{"compound": "(2×1)-O/W(110) with 1/2 ML of O at 3-fold sites", "system": "reaction Hf(NEtMe)4 → Hf(NEtMe)3* + NEtMe* (Hf(NEtMe)4 = tetrakis(ethylmethylamido)hafnium), 1.13 nm² supercell, gas pressure 10 Pa", "method": "transition-state theory on rev-vdW-DF2//r2SCAN+rVV10", "remark": "this method missed its lab check on sticking probabilities; crowded by its periodic images; the product can fall back, so it assumes a further step that takes 1 s", "log10 of the site-normalized net reaction rate in s⁻¹ at 150 °C, with competing channels neglected": 4.1, "log10 of the site-normalized net reaction rate in s⁻¹ at 250 °C, with competing channels neglected": 4.1, "log10 of the site-normalized net reaction rate in s⁻¹ at 350 °C, with competing channels neglected": 3.2, "log10 of the site-normalized net reaction rate in s⁻¹ at 450 °C, with competing channels neglected": 0.2}
{"compound": "OH-terminated amorphous Al2O3 (7.2 OH nm⁻²)", "system": "reaction C2H5S* + H* → EtSH at a full inhibitor layer of ethanethiol (bound by EtSH + OH* → C2H5S* + H2O; 4.5 per nm²), in-plane cell area 1.11 nm²", "method": "transition-state theory on r2SCAN+rVV10", "remark": "this method missed its lab check on layers' densities and losses; an unconfirmed saddle; one patch of a glass that a learned potential made; the slab has a lower form; with estimated vibrations", "log10 of the site-normalized net reaction rate in s⁻¹ at 150 °C, with competing channels neglected": -3.0, "log10 of the site-normalized net reaction rate in s⁻¹ at 250 °C, with competing channels neglected": 0.9, "log10 of the site-normalized net reaction rate in s⁻¹ at 350 °C, with competing channels neglected": 3.5, "log10 of the site-normalized net reaction rate in s⁻¹ at 450 °C, with competing channels neglected": 5.3}
{"compound": "methylated amorphous SiO2 with 2.8 × 10¹⁴ Si-CH3/cm² and 1.4 × 10¹⁴ OH/cm² (SiOCH model)", "system": "reaction O-H* + SiCl4 → O-SiCl3* + HCl, 1.45 nm² supercell, gas pressure 10 Pa", "method": "transition-state theory on ωB97M-V//r2SCAN+rVV10", "remark": "r2SCAN+rVV10 missed its lab check on sticking probabilities; one patch of a glass that a learned potential made; the slab may have a lower form", "log10 of the site-normalized net reaction rate in s⁻¹ at 150 °C, with competing channels neglected": -7.6, "log10 of the site-normalized net reaction rate in s⁻¹ at 250 °C, with competing channels neglected": -6.2, "log10 of the site-normalized net reaction rate in s⁻¹ at 350 °C, with competing channels neglected": -5.3, "log10 of the site-normalized net reaction rate in s⁻¹ at 450 °C, with competing channels neglected": -4.6}
{"compound": "pristine TiN(100)", "system": "reaction Ru(dmbd)(CO)3 → Ru(CO)3* + dmbd* (Ru(dmbd)(CO)3 = tricarbonyl(2,3-dimethylbutadiene)ruthenium) at a full inhibitor layer of butylphosphonic acid (bound by BuPO3H2 → PC4H10O3* + ½ H2; 5.6 per nm²), less one molecule per cell,, 1.78 nm² supercell, gas pressure 10 Pa", "method": "transition-state theory on rev-vdW-DF2//r2SCAN+rVV10", "remark": "not checked against measurements; a surface atom is drawn up, over an unknown barrier; from a constrained structure, not a true saddle; its electronic state is in doubt; the final products' energy is unknown; the top may be a constrained point on the way into the layer; with estimated vibrations", "log10 of the site-normalized net reaction rate in s⁻¹ at 150 °C, with competing channels neglected": -95.8, "log10 of the site-normalized net reaction rate in s⁻¹ at 250 °C, with competing channels neglected": -78.0, "log10 of the site-normalized net reaction rate in s⁻¹ at 350 °C, with competing channels neglected": -65.9}
{"compound": "amorphous WO3, OH coverage 4.1 nm⁻² (native WOx model)", "system": "reaction O-[C3H9Si]* + HfCl4 → O-HfCl3* + [C3H9Si]Cl at a full inhibitor layer of (dimethylamino)trimethylsilane (bound by SiMe3(NMe2) + H* → SiC3H9* + C2H7N; 2.7 per nm²), 1.46 nm² supercell, gas pressure 10 Pa", "method": "transition-state theory on r2SCAN+rVV10", "remark": "not checked against measurements; from a constrained structure, not a true saddle; one patch of a glass that a learned potential made; with estimated vibrations", "log10 of the site-normalized net reaction rate in s⁻¹ at 150 °C, with competing channels neglected": -20.2, "log10 of the site-normalized net reaction rate in s⁻¹ at 250 °C, with competing channels neglected": -16.5, "log10 of the site-normalized net reaction rate in s⁻¹ at 350 °C, with competing channels neglected": -14.0}
{"compound": "OH-terminated amorphous HfO2 (6.7 OH nm⁻²)", "system": "reaction [C4H7O2]* + HfCp(NMe2)3 → NMe2* + [C4H7O2]Hf(C5H5)(NMe2)2* (HfCp(NMe2)3 = (cyclopentadienyl)tris(dimethylamido)hafnium) at a full inhibitor layer of butanoic acid (bound by nPrCOOH + OH* → C4H7O2* + H2O; 5.0 per nm²), less one molecule per cell,, 1.19 nm² supercell, gas pressure 10 Pa", "method": "transition-state theory on rev-vdW-DF2//r2SCAN+rVV10", "remark": "not checked against measurements; from a constrained structure, not a true saddle; one patch of a glass that a learned potential made; the final products' energy is unknown; with estimated vibrations", "log10 of the site-normalized net reaction rate in s⁻¹ at 150 °C, with competing channels neglected": -48.0, "log10 of the site-normalized net reaction rate in s⁻¹ at 250 °C, with competing channels neglected": -39.7, "log10 of the site-normalized net reaction rate in s⁻¹ at 350 °C, with competing channels neglected": -34.1}
{"compound": "wz-CoO(0001) with 5.7 bridging OH nm⁻², as a model of the native oxide on cobalt", "system": "reaction Ru(EtCp)2 → C14H17Ru* + H* (by C-H scission, and then H2O leaves to the gas; Ru(EtCp)2 = bis(ethylcyclopentadienyl)ruthenium) at a full inhibitor layer of acetylacetone (enol) (bound by Hacac + OH* → C5H7O2* + H2O; 2.8 per nm²), 1.40 nm² supercell, gas pressure 10 Pa", "method": "transition-state theory on rev-vdW-DF2//r2SCAN+rVV10", "remark": "not checked against measurements; from a constrained structure, not a true saddle; other bonds change too; the highest top is that of the by-product's leaving; the true top may be higher; this method nearly closes the oxide's gap; with estimated vibrations", "log10 of the site-normalized net reaction rate in s⁻¹ at 150 °C, with competing channels neglected": -28.7, "log10 of the site-normalized net reaction rate in s⁻¹ at 250 °C, with competing channels neglected": -23.5, "log10 of the site-normalized net reaction rate in s⁻¹ at 350 °C, with competing channels neglected": -19.9}
{"compound": "OH-terminated amorphous Ta2O5 (4.7 OH nm⁻²)", "system": "reaction [C4H9O3P]H* + HfCl4 → [C4H9O3P]HfCl3* + HCl at a full inhibitor layer of butylphosphonic acid (bound by BuPO3H2 + OH* → PC4H10O3* + H2O; 4.7 per nm²), 1.27 nm² supercell, gas pressure 10 Pa", "method": "transition-state theory on optB88-vdW//r2SCAN+rVV10", "remark": "not checked against measurements; one patch of a glass that a learned potential made; the slab has a lower form; with estimated vibrations", "log10 of the site-normalized net reaction rate in s⁻¹ at 150 °C, with competing channels neglected": -5.5, "log10 of the site-normalized net reaction rate in s⁻¹ at 250 °C, with competing channels neglected": -4.7, "log10 of the site-normalized net reaction rate in s⁻¹ at 350 °C, with competing channels neglected": -4.1}
{"compound": "OH-terminated amorphous TiO2 (4.1 OH nm⁻²)", "system": "reaction HfCl4 → HfCl3* + Cl*, 1.46 nm² supercell, gas pressure 10 Pa", "method": "transition-state theory on HSE06-D3(BJ)//r2SCAN+rVV10", "remark": "r2SCAN+rVV10 missed its lab check on sticking probabilities; one patch of a glass that a learned potential made; other bonds change too; the product can fall back, so it assumes a further step that takes 1 s", "log10 of the site-normalized net reaction rate in s⁻¹ at 150 °C, with competing channels neglected": -6.7, "log10 of the site-normalized net reaction rate in s⁻¹ at 250 °C, with competing channels neglected": -5.5, "log10 of the site-normalized net reaction rate in s⁻¹ at 350 °C, with competing channels neglected": -4.8, "log10 of the site-normalized net reaction rate in s⁻¹ at 450 °C, with competing channels neglected": -4.2}
{"compound": "clean (111) facet of Pt", "system": "reaction Mo(NtBu)2(NMe2)2 → C12H29MoN4* + H* (by C-H scission; Mo(NtBu)2(NMe2)2 = bis(tert-butylimido)bis(dimethylamido)molybdenum), 1.07 nm² supercell, gas pressure 10 Pa", "method": "transition-state theory on rev-vdW-DF2//r2SCAN+rVV10", "remark": "this method missed its lab check on sticking probabilities; its electronic state is in doubt; with estimated vibrations", "log10 of the site-normalized net reaction rate in s⁻¹ at 150 °C, with competing channels neglected": 4.1, "log10 of the site-normalized net reaction rate in s⁻¹ at 250 °C, with competing channels neglected": 4.1, "log10 of the site-normalized net reaction rate in s⁻¹ at 350 °C, with competing channels neglected": 4.1, "log10 of the site-normalized net reaction rate in s⁻¹ at 450 °C, with competing channels neglected": 4.0}
{"compound": "clean (110) facet of Mo", "system": "reaction Mo(CO)6 → Mo(CO)5* + CO* at a full inhibitor layer of hexanethiol (bound by HexSH → C6H13* + S* + ½ H2; 2.6 per nm²), 1.54 nm² supercell, gas pressure 10 Pa", "method": "transition-state theory on rev-vdW-DF2//r2SCAN+rVV10", "remark": "not checked against measurements; from a constrained structure, not a true saddle; other bonds change too; the inhibitors move aside, over an unknown barrier; the product can fall back, so it assumes a further step that takes 1 s; the top may be a constrained point on the way into the layer; with estimated vibrations", "log10 of the site-normalized net reaction rate in s⁻¹ at 150 °C, with competing channels neglected": -4.8, "log10 of the site-normalized net reaction rate in s⁻¹ at 250 °C, with competing channels neglected": -4.5, "log10 of the site-normalized net reaction rate in s⁻¹ at 350 °C, with competing channels neglected": -5.8}
{"compound": "hydroxylated (-111) surface of monoclinic ZrO2, with 4.5 bridging OH groups per nm²", "system": "reaction O-H* + Hf(NMe2)4 → O-Hf(NMe2)3* + HNMe2 (Hf(NMe2)4 = tetrakis(dimethylamido)hafnium) at a full inhibitor layer of butanal (bound by butanal + H* → C4H9O*; 3.0 per nm²), 1.33 nm² supercell, gas pressure 10 Pa", "method": "transition-state theory on r2SCAN+rVV10", "remark": "not checked against measurements; an unconfirmed saddle; the separated products may be too high; with estimated vibrations", "log10 of the site-normalized net reaction rate in s⁻¹ at 150 °C, with competing channels neglected": -10.9, "log10 of the site-normalized net reaction rate in s⁻¹ at 250 °C, with competing channels neglected": -10.2, "log10 of the site-normalized net reaction rate in s⁻¹ at 350 °C, with competing channels neglected": -9.8}
{"compound": "buckled-dimer p(2×2) phase of the clean (100) face of germanium", "system": "reaction Ge2H6 → GeH3* + GeH3*, 1.28 nm² supercell, gas pressure 10 Pa", "method": "transition-state theory on HSE06-D3(BJ)//r2SCAN+rVV10", "remark": "r2SCAN+rVV10 missed its lab check on sticking probabilities; a lower path may exist; other bonds change too; the product can fall back, so it assumes a further step that takes 1 s; with estimated vibrations", "log10 of the site-normalized net reaction rate in s⁻¹ at 150 °C, with competing channels neglected": -3.3, "log10 of the site-normalized net reaction rate in s⁻¹ at 250 °C, with competing channels neglected": -4.8, "log10 of the site-normalized net reaction rate in s⁻¹ at 350 °C, with competing channels neglected": -5.8, "log10 of the site-normalized net reaction rate in s⁻¹ at 450 °C, with competing channels neglected": -6.5}
{"compound": "Si0.5Ge0.5(100), with OH on each dimer's Si and H on its Ge, on alternate sides of the row", "system": "reaction Ge-H* + BuSH → Ge-SBu* + H2 (BuSH = butanethiol), 1.22 nm² supercell, gas pressure 10 Pa", "method": "transition-state theory on optB88-vdW//r2SCAN+rVV10", "remark": "r2SCAN+rVV10 missed its lab check on sticking probabilities; one random arrangement of the alloy; with estimated vibrations", "log10 of the site-normalized net reaction rate in s⁻¹ at 150 °C, with competing channels neglected": -10.0, "log10 of the site-normalized net reaction rate in s⁻¹ at 250 °C, with competing channels neglected": -8.3, "log10 of the site-normalized net reaction rate in s⁻¹ at 350 °C, with competing channels neglected": -7.1, "log10 of the site-normalized net reaction rate in s⁻¹ at 450 °C, with competing channels neglected": -6.2}
{"compound": "amorphous Si3N4 with 4.3 NH2 and 4.3 NH per nm²", "system": "reaction [CHO2]* + MoCl5 → Cl* + [CHO2]MoCl4 at a full inhibitor layer of HCOOH (bound by HCOOH + NH2* → CHO2* + NH3; 4.3 per nm²), less one molecule per cell,, 1.16 nm² cell, gas at 10 Pa", "method": "transition-state theory on r2SCAN+rVV10", "remark": "not checked against measurements; an unconfirmed saddle; its edge-sharing tetrahedra may be unusually reactive; one patch of a glass that a learned potential made; the separated products may be too high; the slab has a lower form; with estimated vibrations", "log10 of the site-normalized net reaction rate in s⁻¹ at 250 °C, with competing channels neglected": -5.7, "log10 of the site-normalized net reaction rate in s⁻¹ at 400 °C, with competing channels neglected": -4.6, "log10 of the site-normalized net reaction rate in s⁻¹ at 550 °C, with competing channels neglected": -3.8}
{"compound": "clean (111) facet of Cu", "system": "reaction [C4H10N]* + Hf(NMe2)4 → NMe2* + [C4H10N]Hf(NMe2)3 (Hf(NMe2)4 = tetrakis(dimethylamido)hafnium) at a full inhibitor layer of butylamine (bound by BuNH2 → C4H10N* + ½ H2; 6.1 per nm²), less one molecule per cell,, 1.48 nm² supercell, gas pressure 10 Pa", "method": "transition-state theory on rev-vdW-DF2//r2SCAN+rVV10", "remark": "not checked against measurements; a higher saddle may lie on the way; an inhibitor lifts off the surface, over an unknown barrier; from a constrained structure, not a true saddle; includes a rearrangement of the surface; the top may be a constrained point on the way into the layer; with estimated vibrations", "log10 of the site-normalized net reaction rate in s⁻¹ at 150 °C, with competing channels neglected": -21.6, "log10 of the site-normalized net reaction rate in s⁻¹ at 250 °C, with competing channels neglected": -18.5, "log10 of the site-normalized net reaction rate in s⁻¹ at 350 °C, with competing channels neglected": -16.4}
{"compound": "clean (0001) facet of Ru", "system": "reaction HfCp(NMe2)3 → C11H22HfN3* + H* (by C-H scission; HfCp(NMe2)3 = (cyclopentadienyl)tris(dimethylamido)hafnium) at a full inhibitor layer of methanesulfonic acid (bound by MeSO3H → CH3SO3* + ½ H2; 5.7 per nm²), less one molecule per cell,, 1.57 nm² supercell, gas pressure 10 Pa", "method": "transition-state theory on optB88-vdW//r2SCAN+rVV10", "remark": "not checked against measurements; a product has no bond to the surface, and might desorb; assumes that the H is carried off; the inhibitors move aside, over an unknown barrier; with estimated vibrations", "log10 of the site-normalized net reaction rate in s⁻¹ at 150 °C, with competing channels neglected": -7.4, "log10 of the site-normalized net reaction rate in s⁻¹ at 250 °C, with competing channels neglected": -7.3, "log10 of the site-normalized net reaction rate in s⁻¹ at 350 °C, with competing channels neglected": -7.2}
{"compound": "amorphous InGaZnO4 with 6.9 OH per nm²", "system": "reaction [C4H9S]* + Ru(EtCp)2 → EtCp* + [C4H9S]Ru(EtCp) (Ru(EtCp)2 = bis(ethylcyclopentadienyl)ruthenium) at a full inhibitor layer of butanethiol (bound by BuSH + OH* → C4H9S* + H2O; 5.2 per nm²), less one molecule per cell,, 1.16 nm² cell, gas at 10 Pa", "method": "transition-state theory on r2SCAN+rVV10", "remark": "not checked against measurements; a lower path may exist; from a constrained structure, not a true saddle; one patch of a glass that a learned potential made; the final products' energy is unknown; the slab has a lower form; with estimated vibrations", "log10 of the site-normalized net reaction rate in s⁻¹ at 150 °C, with competing channels neglected": -47.9, "log10 of the site-normalized net reaction rate in s⁻¹ at 250 °C, with competing channels neglected": -39.1, "log10 of the site-normalized net reaction rate in s⁻¹ at 350 °C, with competing channels neglected": -33.1}
{"compound": "SiC (4H polytype, (0001) surface, one OH bound to each top Si)", "system": "reaction OH* + aniline → NHPh* + H2O, 0.98 nm² supercell, gas pressure 10 Pa", "method": "transition-state theory on ωB97M-V//r2SCAN+rVV10", "remark": "r2SCAN+rVV10 missed its lab check on sticking probabilities; a higher saddle may lie on the way; an unconfirmed saddle; on the hexagonally stacked one of this polytype's two terraces; with estimated vibrations", "log10 of the site-normalized net reaction rate in s⁻¹ at 150 °C, with competing channels neglected": -34.3, "log10 of the site-normalized net reaction rate in s⁻¹ at 250 °C, with competing channels neglected": -27.8, "log10 of the site-normalized net reaction rate in s⁻¹ at 350 °C, with competing channels neglected": -23.4, "log10 of the site-normalized net reaction rate in s⁻¹ at 450 °C, with competing channels neglected": -20.1}